- Y2Zn2Te in P-6m2: r²SCAN+rVV10 formation energy -0.90 eV/atom
- AlZr₃C in Cmcm: DFT (r2SCAN) magnetic moment 0.00 μB/atom
- Ni₄Ti₃Mg in R3̄m: DFT (r2SCAN) root-mean-square Fermi velocity 2.51 10⁵ m/s, plasma frequency along a 3.18 eV, plasma frequency along b 3.18 eV, plasma frequency along c 2.31 eV
- NiZr₂Ge₂ in C2/m: isotropic Eliashberg theory in r²SCAN superconducting temperature by isotropic Eliashberg theory in r2SCAN, with any correction for spin-orbit coupling 1.0 K
- GaMg₂AgTe₄ in I4̄, temperature: 300: DFT (r2SCAN) lattice thermal conductivity along c at 300 K by the Boltzmann equation in r2SCAN 2.68 W/(m K)
- VMnO₄ in Imma: r²SCAN+U+rVV10 bulk modulus 138 GPa
- Ir₇Ho₄Ge₆ in Im3̄m: DFT (r2SCAN) density 14.05 g/cm³, energy above competing phases -97 meV/atom, states at Fermi level 0.30 per eV per atom
- Ba2Fe2OS2F2 in I4/mmm: hybrid DFT (HSE06) (remark: with a line 94% as strong at 418 cm⁻¹) strongest infrared line in HSE06 178 cm⁻¹